Formula & Symmetry & Case & Method & Remark & Result \\
\hline
amorphous In-Ga-Zn oxide (In:Ga:Zn = 3:2:1) & - & Ga atom (bonded to 5 O; 2.66 Å from the defect) at an O vacancy holding two H (charge +2; as one H on metal and a hydroxyl; the missing O was bonded to 2 In and 2 Ga; nearest metals Ga at 1.7 Å, In at 2.3 Å, In at 2.4 Å, Ga at 2.6 Å and In at 3.5 Å) & HSE06 on r²SCAN geometries & such values missed their lab check; a learned potential made the glass & ⁷¹Ga QCC (C_Q) -19.1 MHz \\
wurtzite AlN & P63mc & Zr on Al's site next to interstitial N, charge -1, spin 1/2, about C1 symmetry, nucleus: N with 3 Al at 1.76 to 2.00 Å and 1 Zr at 2.05 Å, part of the defect, 2.06 Å from the atom with the most spin & DD-PBE0 on HSE06 geometries & this charge is never the stable one & a_iso(¹⁴N) 36.2 MHz; ¹⁴N anisotropic hyperfine constant b (A∥ = a + 2b) 22.2 MHz; C_Q(¹⁴N) 2.04 MHz; Voronoi atomic spin population ρ 0.399 electrons \\
a-In-Ga-O (cation ratio In:Ga = 1:5) & - & Ga atom (bonded to 5 O; to 4 O without the defect; 3.80 Å from the defect) at an O vacancy holding one H (charge +1; as H on metal; the missing O was bonded to 3 Ga; nearest metals Ga at 1.8 Å, Ga at 2.0 Å, Ga at 2.1 Å, Ga at 3.1 Å and Ga at 3.6 Å) & r2SCAN & not checked against measurements; a learned potential made the glass; without the cell's charged background, about 0.2 eV higher per unit of positive charge; with the core hole its sign may differ & initial-state ΔBE(Ga 1s) vs. the Ga mean in the defect-free film -0.40 eV; initial-state ΔBE(Ga 1s) vs. the same atom without the defect -0.15 eV \\
amorphous In-Zn oxide (In:Zn = 1:2) & - & O atom (bonded to 1 In and 3 Zn; 3.52 Å from the defect) at an O vacancy (charge +2; the missing O was bonded to 5 Zn; nearest metals Zn at 2.0 Å, Zn at 2.1 Å, Zn at 2.1 Å, Zn at 2.5 Å and Zn at 2.5 Å) & r2SCAN & not checked against measurements; a learned potential made the glass; includes a lasting rearrangement of the glass; without the cell's charged background, about 0.2 eV higher per unit of positive charge; with the core hole its sign may differ & initial-state ΔBE(O 1s) vs. the O mean in the defect-free film -0.51 eV; initial-state ΔBE(O 1s) vs. the same atom without the defect -0.44 eV \\
4H-SiC & P63mc & P on C's site next to Ti on Si's site, 4H polytype, charge +1, C3v symmetry, atom: the defect's P, with 3 Si and 1 Ti as neighbours & r2SCAN & - & Einstein frequency along the stiffest axis (all other atoms fixed) 455 cm⁻¹; single-atom vibrational frequency along the axis of intermediate stiffness with all other atoms frozen 452 cm⁻¹; ν̃_E (softest axis, all other atoms fixed) 430 cm⁻¹ \\
α-GaN & - & vacancy–magnesium complex (Va(Ga)–Mg(Ga)), net spin 1 μB at charge +1 and 0 μB at charge 0 & HSE06 & - & (0/+) CTL above the VBM 1.07 eV; (0/+) CTL below the CBM 2.14 eV \\
γ-InSe (R3m) doped with Cd on 2% of the In sites (3.4×10²⁰ cm⁻³) & - & bulk layered crystal, periodic array of neutral dopants, site beside 3 Se and 1 In (in its layer's upper half, along z), at the undoped r2SCAN+rVV10 lattice, site symmetry 3m, no spin-orbit coupling & LAK on r²SCAN+rVV10 geometries & the same calculation in HSE06 missed its lab check; another form is close in energy, and other methods may prefer it & m*_opt along c (rigid-band model of the undoped host at the same hole density) 0.219 m_e; hole optical effective mass perpendicular to c from the rigid bands of the pristine host at equal carrier density 1.44 m_e \\
Si–O bond-breaking reaction of SiF₃-OAl(OH)₂(H₂O) (a molecular model of aluminum silicate) with HF and H₃O⁺ acting together in water & - & 3 further explicit waters, etchant at 1 mol/L, its parts already together, associative path & LC-ωPBE-D3(BJ)/SMD//B3LYP-D4 & this method missed its lab check; includes the metal's uptake of water; the metal may hold too few waters; forms with a further bridge, which can be much lower, were left out & ΔG(INT3, adduct) vs. separated reactants at 25 °C -66.2 kJ mol⁻¹; fourth transition-state free energy with respect to infinitely separated reactants (2 hydrogen transfers, 25 °C) -60.7 kJ mol⁻¹; ΔG(separated reactants → adduct Int4) at 25 °C -77.1 kJ mol⁻¹; relative free energy ΔG of the Si–O bond-breaking transition state TS5 at 25 °C (separated reactants taken as zero) -25.7 kJ mol⁻¹; ΔG of the product complex vs. separated reactants (25 °C) -45.1 kJ mol⁻¹ \\
aqueous etching of the B–O linkage of the cluster B(OH)F-OSi(OH)₃, modelling borosilicate glass, by HF in combination with HCl & - & 3 further explicit waters, etchant at 1 mol/L, its parts already together, associative path & ωB97M-V/C-PCM//B3LYP-D4 & this method missed its lab check & Gibbs free energy of association of the separated reactants into the reactant complex at 25 °C 21.5 kJ mol⁻¹; Gibbs energy of activation for TS1 measured from the separated reactants (B-F formation and H transfer, 25 °C) 31.5 kJ mol⁻¹; Gibbs free energy of the first intermediate (adduct) relative to the separated reactants at 25 °C 4.6 kJ mol⁻¹; free energy of intermediate 2 (an adduct) with respect to the isolated reactants at 25 °C 2.3 kJ mol⁻¹; ΔG of the product complex vs. separated reactants (25 °C) 2.6 kJ mol⁻¹ \\
NiSi & Pnma & randomly placed V atoms on Ni sites, 12.0 per 100 lattice sites, or 24% of the Ni sites, begun with parallel moments & LDA on PBEsol geometries & a cell changed shape, which a film might not allow & average magnitude of the atomic magnetic moments 0.00 Bohr magnetons; maximum absolute atomic magnetic moment 0.08 Bohr magnetons \\
single Mn adatom on a free monolayer of MoS2, with one top S in 16 missing & - & unreacted with the surface & r²SCAN+rVV10 & this method missed its lab check & atomic binding energy to the surface, referenced to the atom in vacuum (positive if bound) 3.46 eV \\
adsorbate-free α-quartz SiO₂(0001) terminated by siloxane bridges & - & etch step (*O)3SiF + HF(g) + H2O(g) → (*O)2SiF2 + *OH + H2O(g) (HF breaking the Si-O back bond, with H2O as the proton's relay; once the site has reacted with 1 HF), 1.44 nm² cell & RPBE//r²SCAN+rVV10 & r2SCAN+rVV10 missed its lab check on barriers; a better way to the gas may need less & ΔE_overall (maximum of later-state minus earlier-state energy, incl. desorption) 0.83 eV \\
a-InGaZnO (In:Ga:Zn = 4:1:1) & - & O atom (neighbours In at 2.17 Å (which has 6 O), In at 2.19 Å (6 O), In at 2.35 Å (6 O), In at 2.40 Å (5 O); 3.86 Å from the defect) at an O vacancy (charge 0; the missing O was bonded to 4 In; nearest metals In at 1.8 Å, In at 2.0 Å, In at 2.4 Å, In at 2.7 Å and In at 3.6 Å) & r²SCAN with half a core hole & such values missed their lab check; a learned potential made the glass; it may ionize in a larger cell & ΔE_onset (O K-edge XAS, relative to the same atom without the defect) -0.01 eV; defect-induced shift of the same atom's O K-edge absorption centroid -0.31 eV \\
Ni & Fm3̄m & kink in the {100}-microfaceted close-packed step (A step) on the (111) surface, unreconstructed, from the vicinal (9 7 13) surface with kinks 6.1 Å apart and terraces 8.2 Å wide & r²SCAN+rVV10 on rescaled PBEsol geometries & this method missed its lab check & kink formation energy E_k 174 meV; estimated mean separation of thermally excited kinks (25 °C, independent-kink approximation) 110 nm; estimated mean separation of thermally excited kinks (200 °C, independent-kink approximation) 9.0 nm; estimated mean separation of thermally excited kinks (400 °C, independent-kink approximation) 2.7 nm \\
pristine bixbyite-type Y₂O₃(111) & - & F atom (in C5HF6O2; bonded to C; one of 5 alike) of reacted hexafluoroacetylacetone (enol) (split into C5HF6O2 (on Y) and H (on O)), coverage 0.52 per nm² & PBEsol ΔSCF on r²SCAN+rVV10 geometries & not checked against measurements; other products may be lower & core-level F 1s binding-energy shift (relative to F bonded to C in gaseous Hhfac, a weighted mean over 6 such atoms) -0.40 eV \\
Ru at the coincidence-site interface formed by joining Ir(111) to Ti(0001) & - & most stable site, one solute atom per 1.02 nm², matched at 16:13 surface cells, rotated by 13.9°, Ti strained by 2.7% and 2.7% & r2SCAN & an idealized interface, with no sites tried inside the Ti; the interface's composition is only metastable; a lower structure may exist & distance between the ruthenium solute and its closest iridium neighbor 2.67 Å; atoms-in-molecules (AIM) charge of the Ru solute atom 0.36 e; Hirshfeld magnetic moment of the Ru solute 0.00 Bohr magnetons; ruthenium solute atomic volume from Voronoi analysis 14.0 Å³ \\